First-principles data

Calculations on the ZnS(001)/MoSi2 interface with r2SCAN yield an areal energy density of the interface of 2.01 J/m^2. Calculations on R-3m PdCoO2(01-12) on P-4m2 InGaAs2(100) [zincblende (110)] with r2SCAN+rVV10 with HSE06 band edges (remark: this method failed a lab check: a barrier's change between two metals on one substrate) yield a Schottky barrier Φn of 0.31 eV and a Schottky barrier Φp of 0.25 eV. With r2SCAN+rVV10 with HSE06 band edges, we obtain for Rh(111) on top of Al2O3(01−12) (corundum type) a Schottky barrier Φn of 4.36 eV. With r2SCAN, we obtain for K on diamond(001) an areal energy density of the interface of 4.52 J/m^2. Calculations on a film of TiC(100) on cubic GeTe(100) with r2SCAN+rVV10 with HSE06 band edges (remark: this method failed a lab check: a barrier's change between two metals on one substrate) yield a Schottky barrier Φn of 0.59 eV and a Schottky barrier Φp of -0.30 eV. With r2SCAN+rVV10, we obtain for Bi2TeO6(110) with a Ti3InN(111) overlayer a d_min (film–substrate) of 1.78 Å and an interfacial dipole of 0.13 eV. With r2SCAN+rVV10 with HSE06 band edges, we obtain for the WS2/MoSi2N4 vdW heterojunction a conduction band offset ΔEc (positive if lower in MoSi2N4) of -0.216 eV. Calculations on Be(0001) on NiSi2(111) (fluorite structure) with r2SCAN+rVV10 yield a separation work of 1.98 J/m^2, an adhesion energy Wad (capped at twice the metal's surface energy) of 1.98 J/m^2, a contact angle of 90 degrees and an equilibrium interface separation deq of 1.91 Å. With r2SCAN+rVV10, we obtain for CuAlSe2(110) with a ZnSiAs2(110) overlayer an ideal work of adhesion of 1.44 J/m^2, a closest approach of atoms across the junction of 2.34 Å and an interfacial dipole of 0.04 eV. With HSE06 + spin-orbit coupling, we obtain for Al0.25Ga0.75P0.6875Sb0.3125/GaAs on GaAs(001) a conduction band offset ΔEc (positive if lower in Al0.25Ga0.75P0.6875Sb0.3125) of -0.269 eV, a valence band offset ΔEv (positive if lower in GaAs) of 0.076 eV, a computed Eg(Al0.25Ga0.75P0.6875Sb0.3125) of 1.498 eV and a computed Eg(GaAs) of 1.304 eV. Calculations on FeSi(100) with an AuSn4(010) overlayer with r2SCAN+rVV10 yield a d_min (film–substrate) of 2.51 Å and an interfacial dipole of -0.24 eV. With r2SCAN+rVV10, we obtain for RuSb2(010) with a ZrSi2(021) overlayer (remark: this method failed a lab check: work of separation) an ideal work of separation (W_sep) of 1.56 J/m^2.